r2SCAN ΔSCF on HSE06 geometries run on HfO2 on InGaZnO4 (both amorphous), O atom (bonded to 1 H at 0.98 Å, 1 Ga at 1.96 Å, 1 Zn at 1.97 Å and 1 In at 2.26 Å; bonded to the added H; 4.9 Å into the amorphous InGaZnO4 from the interface) at an O vacancy with added 2 H (charge +4; 5.5 Å into the amorphous InGaZnO4 from the interface) in a stack (remark: atoms' shifts narrowly missed their lab check; one small model of the interface; includes a wider rearrangement of the stack; atoms move off their sites; the passivant doesn't stay bonded at the defect) finished: core-level O 1s binding-energy shift (relative to the mean line inside the amorphous InGaZnO4 without the defect) = 1.96 eV
r2SCAN ΔSCF run on amorphous In-Ga-O with In:Ga = 1:1, O atom (neighbours Ga at 1.92 Å (which has 5 O), In at 2.11 Å (5 O), In at 2.23 Å (6 O), In at 2.40 Å (4 O); 2.73 Å from the defect) at an O vacancy (charge 0; the missing O was bonded to 2 In and 1 Ga; nearest metals Ga at 1.6 Å, In at 2.0 Å, In at 2.3 Å, In at 3.6 Å and In at 3.7 Å) (remark: not checked against measurements; a learned potential made the glass) finished: core-level O 1s binding-energy shift (relative to its element's mean in the defect-free film) = 0.43 eV
r2SCAN ΔSCF on r2SCAN+rVV10 geometries run on (101)-oriented α-cristobalite SiO2 with a single-silanol surface concentration of 4.9 × 10¹⁴ cm⁻², O atom (in F4HO2W; bonded to O and W) of the adsorbed product of the step O-WF5* + H2O2 → O-WF4(OOH)* + HF (earlier: WF6 binds at O-H and loses F as HF), coverage 0.61 per nm² (remark: not checked against measurements; the product may have lower forms; less sure, as electrons probably drifted into a level that the hole pulls down) finished: core-level O 1s binding-energy shift (relative to O bonded to H and O in gaseous H2O2) = -1.43 eV, final-state (screening) part of the O 1s shift (relative to O bonded to H and O in gaseous H2O2) = -2.81 eV
r2SCAN ΔSCF run on hexagonal La2O3, aluminum–hafnium complex (Al_{La}–Hf_{La}), charge +1, atom: O with 1 Al at 1.80 Å, 1 Hf at 2.12 Å and 2 La at 2.48 to 2.49 Å, 1.8 Å from the defect (remark: such values missed their lab check) finished: core-level O 1s binding-energy shift (relative to the same site in the perfect crystal) = 0.92 eV, core-level O 1s binding-energy shift (relative to the mean over O's sites in the perfect crystal) = 1.05 eV, initial-state part of the O 1s shift (relative to the same site in the perfect crystal) = 0.41 eV, final-state (screening) part of the O 1s shift (relative to the same site in the perfect crystal) = 0.51 eV
r2SCAN ΔSCF on r2SCAN+rVV10 geometries run on hydroxylated α-Al2O3(0001) surface with 15.3 bridging OH groups per nm², O atom (bonded to C and Nb; accepting 2 H bonds from O; one of 5 alike) of intact adsorbed Nb(OEt)5, coverage 0.73 per nm² (remark: not checked against measurements) finished: core-level O 1s binding-energy shift (relative to O bonded to C and Nb in gaseous Nb(OEt)5) = -0.84 eV, initial-state part of the O 1s shift (relative to O bonded to C and Nb in gaseous Nb(OEt)5) = -0.16 eV, final-state (screening) part of the O 1s shift (relative to O bonded to C and Nb in gaseous Nb(OEt)5) = -0.68 eV
HSE06 ΔSCF on r2SCAN+rVV10 geometries run on Si(100)-(2×1), with one H on each dimer atom, O atom (in Cl2OV; bonded to V) of the adsorbed product of the step Si-H* + VOCl3 → Si-VOCl2* + HCl, coverage 0.85 per nm² (remark: not checked against measurements; the product may have lower forms; less sure, as electrons probably drifted into a level that the hole pulls down) finished: core-level O 1s binding-energy shift (relative to O bonded to V in gaseous VOCl3) = -3.19 eV
r2SCAN ΔSCF on HSE06 geometries run on m-HfO2(001) on a-SiO2, O atom (bonded to 2 Si at 1.60 to 1.61 Å with an angle of 138°; 5.3 Å from the defect's centre; 4.5 Å into the amorphous SiO2 from the interface) at an O vacancy (charge 0; 2.0 Å into the amorphous SiO2 from the interface) in a stack (remark: atoms' shifts narrowly missed their lab check; one small model of the interface) finished: core-level O 1s binding-energy shift (relative to the same atom without the defect) = -0.12 eV
HSE06 ΔSCF run on HfO2 on InGa3Zn2O8 (both amorphous), O atom (bonded to 2 Ga at 1.86 to 1.93 Å and 1 Hf at 2.09 Å; 2.9 Å from the defect's centre; 0.7 Å into the amorphous InGa3Zn2O8 from the interface) at a Ga vacancy with added 2 H (charge -1; 2.9 Å into the amorphous InGa3Zn2O8 from the interface) in a stack (remark: atoms' shifts narrowly missed their lab check; one small model of the interface; includes a wider rearrangement of the stack) finished: core-level O 1s binding-energy shift (relative to the same atom without the defect) = 0.71 eV
LAK ΔSCF on r2SCAN geometries run on amorphous Ga-Zn-O with Ga:Zn = 1:1, O atom (neighbours Ga at 1.88 Å (which has 4 O), Zn at 2.01 Å (4 O), Zn at 2.04 Å (4 O), Zn at 2.07 Å (4 O); 3.14 Å from the defect) at an O vacancy (charge +2; the missing O was bonded to 2 Ga and 1 Zn; nearest metals Ga at 3.0 Å, Zn at 3.0 Å, Ga at 3.0 Å, Ga at 3.0 Å and Ga at 3.7 Å) (remark: not checked against measurements; a learned potential made the glass; includes a lasting rearrangement of the glass; without the cell's charged background, about 0.2 eV higher per unit of positive charge) finished: core-level O 1s binding-energy shift (relative to its element's mean in the defect-free film) = 0.46 eV
HSE06 ΔSCF on r2SCAN geometries run on monoclinic HfO2 (space group P2_1/c, monoclinic), lanthanum–silicon complex (La_{Hf}–Si_{Hf}), charge -1, atom: O with 1 Si at 1.67 Å, 1 Hf at 2.13 Å and 1 La at 2.38 Å, 1.7 Å from the defect (remark: such values missed their lab check) finished: core-level O 1s binding-energy shift (relative to the same site in the perfect crystal) = 0.47 eV, core-level O 1s binding-energy shift (relative to the mean over O's sites in the perfect crystal) = 0.21 eV
HSE06 ΔSCF on r2SCAN geometries run on amorphous In-Ga-Zn oxide (In:Ga:Zn = 2:3:1), O atom (of a hydroxyl; neighbours Zn at 2.08 Å (which has 5 O), In at 2.23 Å (6 O), In at 2.28 Å (7 O); H at 0.973 Å; 0.97 Å from the defect) at interstitial H (charge +1; as a hydroxyl; nearest metals Zn at 2.5 Å, In at 2.7 Å, Zn at 2.7 Å, In at 2.8 Å and Ga at 3.1 Å) (remark: a learned potential made the glass; includes a lasting rearrangement of the glass; without the cell's charged background, about 0.2 eV higher per unit of positive charge) finished: core-level O 1s binding-energy shift (relative to its element's mean in the defect-free film) = 1.00 eV
LAK ΔSCF on r2SCAN geometries run on amorphous In-Zn-O with In:Zn = 5:1, O atom (neighbours In at 2.10 Å (which has 5 O), In at 2.11 Å (6 O), In at 2.19 Å (6 O); 2.38 Å from the defect) at interstitial H (charge -1; as H on metal; nearest metals In at 1.8 Å, In at 2.1 Å, In at 2.8 Å, In at 3.1 Å and In at 3.2 Å) (remark: not checked against measurements; a learned potential made the glass; usually not the lowest form at this charge; without the cell's charged background, about 0.2 eV higher per unit of positive charge) finished: core-level O 1s binding-energy shift (relative to its element's mean in the defect-free film) = -1.03 eV
r2SCAN ΔSCF on r2SCAN+rVV10 geometries run on pristine iridium (111) substrate, O atom (bonded to C and Ti) of intact adsorbed Ti(OiPr)4, coverage 0.63 per nm² (remark: not checked against measurements; a charge-transfer final state, so the main line may lie higher) finished: core-level O 1s binding-energy shift (relative to O bonded to C and Ti in gaseous Ti(OiPr)4, after adding the adsorbate-free surface's work function) = 0.60 eV, final-state (screening) part of the O 1s shift (relative to O bonded to C and Ti in gaseous Ti(OiPr)4, after adding the adsorbate-free surface's work function) = -1.94 eV
PBEsol ΔSCF on HSE06 geometries run on amorphous Al2O3 on β-Ga2O3(-201), O atom (bonded to 4 Ga at 1.85 to 2.17 Å; 5.0 Å from the defect's centre; 3.4 Å into the β-Ga2O3 from the interface) at an O vacancy (charge 0; 3.1 Å into the β-Ga2O3 from the interface) in a stack (remark: atoms' shifts narrowly missed their lab check; one small model of the interface; the glass has partly ordered) finished: core-level O 1s binding-energy shift (relative to the same atom without the defect) = 0.03 eV, initial-state part of the O 1s shift (relative to the same atom without the defect) = 0.02 eV, final-state (screening) part of the O 1s shift (relative to the same atom without the defect) = 0.01 eV
LAK ΔSCF on r2SCAN geometries run on amorphous In-Ga-Zn oxide (In:Ga:Zn = 2:1:3), O atom (neighbours Zn at 1.88 Å (which has 3 O), In at 2.07 Å (5 O), In at 2.15 Å (5 O), Zn at 2.22 Å (5 O)), defect-free, quenched sample 3 (remark: not checked against measurements; a learned potential made the glass) finished: core-level O 1s binding-energy shift (relative to its element's mean in the defect-free film) = 0.21 eV
PBEsol ΔSCF on r2SCAN geometries run on bixbyite In2O3 (space group Ia-3, cubic), carbon–molybdenum complex (C_{O}–Mo_{In}), charge +1, on the In site with 6 O at 2.13 to 2.23 Å, atom: O with 1 Mo at 1.95 Å and 3 In at 2.26 to 2.38 Å, 2.0 Å from the defect (remark: such values missed their lab check) finished: core-level O 1s binding-energy shift (relative to the perfect crystal) = 0.74 eV